Cd2YNbO6 in Cc by r2SCAN => mass density 5.649 g/cm³, average nearest-neighbor distance 2.048 Å, unit-cell edge length a 12.28 Å, unit cell dimension b 8.229 Å, cell parameter along the c axis 6.202 Å, conventional-cell β 109.4 °
RbNaBeF4 in P6_3 by r2SCAN => mass density 2.832 g/cm³, average nearest-neighbor distance 1.828 Å, unit-cell edge length a 5.381 Å, cell parameter along the c axis 9.048 Å, average distance from the Rb site to its 9 nearest neighbors 2.976 Å
InAlN2 in P3m1, 38% unlike-species pairs, P3m1 ordering by PBE => mass density 5.316 g/cm³, average nearest-neighbor distance 1.977 Å, unit-cell edge length a 3.340 Å, cell parameter along the c axis 21.96 Å
Zn2STe in P3m1 by PBEsol => mass density 5.138 g/cm³, average nearest-neighbor distance 2.402 Å, unit-cell edge length a 4.039 Å, cell parameter along the c axis 6.645 Å, average distance from the Zn site to its 4 nearest neighbors 2.485 Å
B4N3As in Imm2 by PBE+D3(BJ) => mass density 3.063 g/cm³, average nearest-neighbor distance 1.530 Å, unit-cell edge length a 2.708 Å, unit cell dimension b 13.26 Å, cell parameter along the c axis 4.839 Å, average distance from the As site to its 3 nearest neighbors 1.778 Å
ZnCdSn2O6 in R3 by PBE => mass density 6.665 g/cm³, average nearest-neighbor distance 2.088 Å, unit-cell edge length a 5.478 Å, cell parameter along the c axis 14.70 Å, average distance from the Zn site to its 6 nearest neighbors 2.222 Å
YBiAl2O6 in R32 by PBE => mass density 6.931 g/cm³, average nearest-neighbor distance 1.999 Å, unit-cell edge length a 5.362 Å, cell parameter along the c axis 12.93 Å, average distance from the Bi site to its 3 nearest neighbors 2.355 Å
In3GaN4 in P-43m, ε_biax = +0.75% in the (001) plane by PBEsol => mass density 6.752 g/cm³, average nearest-neighbor distance 2.045 Å, smallest first-neighbour distance of nitrogen 1.978 Å, largest N–ligand distance in the first coordination shell 2.158 Å, strain perpendicular to the (001) plane -0.992 %